First-principles data

Compound & Symmetry & Case & Theory & Remark & Result \\
\hline
monoclinic HfO2 & P21/c & Si–Zr defect pair (Si_{Hf}–Zr_{Hf}), charge -1, spin 1/2, about C1 symmetry, nucleus: O with 1 Si at 1.67 Å and 2 Hf at 2.10 to 2.18 Å, 1.67 Å from the atom with the most spin & PBEsol on HSE06 geometries & - & ¹⁷O isotropic hyperfine coupling constant -46.4 MHz; anisotropic ¹⁷O hyperfine coupling constant b (A∥ = a + 2b) -8.67 MHz; eQV_zz/h at the ¹⁷O nucleus -2.69 MHz; net spin within the atom's Voronoi cell 0.054 electrons \\
baddeleyite (O2Zr) & - & Ge–Hf defect pair (Ge_{Zr}–Hf_{Zr}), charge +1, spin 1/2, about C1 symmetry, nucleus: O with 1 Hf at 2.13 Å and 2 Zr at 2.21 to 2.22 Å, with the most spin & PBEsol on HSE06 geometries & - & ¹⁷O isotropic hyperfine coupling constant -24.6 MHz; anisotropic ¹⁷O hyperfine coupling constant b (A∥ = a + 2b) -84.3 MHz; eQV_zz/h at the ¹⁷O nucleus -7.91 MHz; net spin within the atom's Voronoi cell 0.550 electrons \\
beta-Ga2O3 & - & In–Li defect pair (In_{Ga}–Li_{Ga}), charge -1, spin 1/2, on the Ga site with 4 O at a mean 1.84 Å and the Ga site with 6 O at a mean 2.00 Å, about C1 symmetry, nucleus: O with 2 Ga at 1.78 to 1.84 Å and 1 Li at 1.83 Å, 2.77 Å from the atom with the most spin & r2SCAN on HSE06 geometries & in a test radical the isotropic part was over 25% off the all-electron value & ¹⁷O isotropic hyperfine coupling constant -16.2 MHz; anisotropic ¹⁷O hyperfine coupling constant b (A∥ = a + 2b) -16.9 MHz \\
theta-Al2O3 & - & N–N defect pair (N_{O}–N_{O}), charge -1, spin 1/2, on the O site with 3 Al at a mean 1.79 Å and the O site with 3 Al at a mean 1.79 Å, about C2h symmetry, nucleus: O with 3 Al at 1.75 to 1.90 Å, 2.81 Å from the atom with the most spin, mean of 4 alike & PBEsol on HSE06 geometries & this charge is never the stable one & ¹⁷O isotropic hyperfine coupling constant -1.38 MHz; anisotropic ¹⁷O hyperfine coupling constant b (A∥ = a + 2b) -1.18 MHz; eQV_zz/h at the ¹⁷O nucleus 2.74 MHz; net spin within the atom's Voronoi cell 0.007 electrons \\
HfO4Zr & Pc & La–Ti defect pair (La_{Zr}–Ti_{Hf}), polar orthorhombic phase, Hf and Zr in alternate (001) planes, charge 0, spin 1/2, about C1 symmetry, nucleus: O with 1 Ti at 1.92 Å, 1 O at 2.13 Å, 1 Zr at 2.13 Å and 1 La at 2.39 Å, 2.13 Å from the atom with the most spin & PBEsol on HSE06 geometries & a lower, rearranged state exists & ¹⁷O isotropic hyperfine coupling constant -36.6 MHz; anisotropic ¹⁷O hyperfine coupling constant b (A∥ = a + 2b) -56.6 MHz; eQV_zz/h at the ¹⁷O nucleus -5.25 MHz; net spin within the atom's Voronoi cell 0.361 electrons \\
α-quartz GeO2 & - & F–Y defect pair (F_{O}–Y_{Ge}), charge +1, spin 1/2, about C1 symmetry, nucleus: O with 1 Ge at 1.71 Å and 1 Y at 2.05 Å, 2.85 Å from the atom with the most spin & DD-PBE0 on HSE06 geometries & - & ¹⁷O isotropic hyperfine coupling constant -8.38 MHz; anisotropic ¹⁷O hyperfine coupling constant b (A∥ = a + 2b) -4.33 MHz; eQV_zz/h at the ¹⁷O nucleus -5.86 MHz; net spin within the atom's Voronoi cell 0.023 electrons \\
wurtzite OZn & - & Cu–In defect pair (Cu_{Zn}–In_{Zn}), charge +1, spin 1/2, about C1 symmetry, nucleus: O with 1 Cu at 1.93 Å and 3 Zn at 1.98 to 1.99 Å, 1.93 Å from the atom with the most spin & DD-PBE0 on HSE06 geometries & - & ¹⁷O isotropic hyperfine coupling constant -36.8 MHz; anisotropic ¹⁷O hyperfine coupling constant b (A∥ = a + 2b) -15.0 MHz; eQV_zz/h at the ¹⁷O nucleus -1.75 MHz; net spin within the atom's Voronoi cell 0.083 electrons \\
α-quartz O2Si & - & Ge–Na defect pair (Ge_{Si}–Na_{i}), charge 0, spin 1/2, about C1 symmetry, nucleus: O with 2 Si at 1.61 Å, 3.63 Å from the atom with the most spin & PBEsol on HSE06 geometries & this charge is never the stable one & ¹⁷O isotropic hyperfine coupling constant -7.63 MHz; anisotropic ¹⁷O hyperfine coupling constant b (A∥ = a + 2b) -0.82 MHz; eQV_zz/h at the ¹⁷O nucleus -5.19 MHz; net spin within the atom's Voronoi cell 0.019 electrons \\
zircon-type O4SiZr & - & La–N defect pair (La_{Zr}–N_{O}), charge +1, spin 1/2, about C1 symmetry, nucleus: O with 1 Si at 1.61 Å, 1 Zr at 2.17 Å and 1 La at 2.29 Å, 4.84 Å from the atom with the most spin & DD-PBE0 on HSE06 geometries & a lower, rearranged state exists & ¹⁷O isotropic hyperfine coupling constant -3.89 MHz; anisotropic ¹⁷O hyperfine coupling constant b (A∥ = a + 2b) -0.97 MHz; eQV_zz/h at the ¹⁷O nucleus -2.84 MHz; net spin within the atom's Voronoi cell 0.005 electrons \\
c-In2O3 & - & Be incorporated on the In sublattice, charge +1, spin 1, on the In site with 6 O at a mean 2.19 Å, about C1 symmetry, nucleus: O with 3 In at 2.14 to 2.27 Å, with the most spin, mean of 2 alike & PBEsol on HSE06 geometries & a lower, rearranged state exists & ¹⁷O isotropic hyperfine coupling constant -12.2 MHz; anisotropic ¹⁷O hyperfine coupling constant b (A∥ = a + 2b) -44.4 MHz; eQV_zz/h at the ¹⁷O nucleus -7.10 MHz; net spin within the atom's Voronoi cell 0.608 electrons \\
rutile TiO2 & P42/mnm & Ir on Ti's site, charge +1, spin 1, about D2h symmetry, nucleus: O with 1 Ir at 1.97 Å and 2 Ti at 1.97 to 1.99 Å, 1.97 Å from the atom with the most spin, mean of 4 alike & PBEsol on HSE06 geometries & - & ¹⁷O isotropic hyperfine coupling constant -1.69 MHz; anisotropic ¹⁷O hyperfine coupling constant b (A∥ = a + 2b) -7.60 MHz; eQV_zz/h at the ¹⁷O nucleus -4.48 MHz; net spin within the atom's Voronoi cell 0.097 electrons \\
hafnon (HfO4Si) & - & B–H defect pair (B_{Si}–H_{i}), charge +1, spin 1/2, about C1 symmetry, nucleus: O with 1 B at 1.41 Å and 2 Hf at 2.17 to 2.28 Å, 2.44 Å from the atom with the most spin & DD-PBE0 on HSE06 geometries & - & ¹⁷O isotropic hyperfine coupling constant -7.79 MHz; anisotropic ¹⁷O hyperfine coupling constant b (A∥ = a + 2b) -11.5 MHz; eQV_zz/h at the ¹⁷O nucleus -4.30 MHz; net spin within the atom's Voronoi cell 0.064 electrons \\
MgO & Fm-3m & Sc–vacancy defect pair (Sc_{Mg}–V_{Mg}), charge +2, spin 3/2, about C2v symmetry, nucleus: O with 6 Mg at 2.08 to 2.13 Å, 2.95 Å from the atom with the most spin, mean of 4 alike & PBEsol on HSE06 geometries & - & ¹⁷O isotropic hyperfine coupling constant -0.18 MHz; anisotropic ¹⁷O hyperfine coupling constant b (A∥ = a + 2b) -1.59 MHz; eQV_zz/h at the ¹⁷O nucleus -0.46 MHz; net spin within the atom's Voronoi cell 0.034 electrons \\
cubic O3Y2 & - & N–N defect pair (N_{O}–N_{O}), charge +1, spin 1/2, about C2 symmetry, nucleus: O with 4 Y at 2.23 to 2.34 Å, 4.63 Å from the atom with the most spin, mean of 4 alike & DD-PBE0 on HSE06 geometries & - & ¹⁷O isotropic hyperfine coupling constant -2.40 MHz; anisotropic ¹⁷O hyperfine coupling constant b (A∥ = a + 2b) -0.71 MHz; eQV_zz/h at the ¹⁷O nucleus -0.84 MHz; net spin within the atom's Voronoi cell 0.004 electrons \\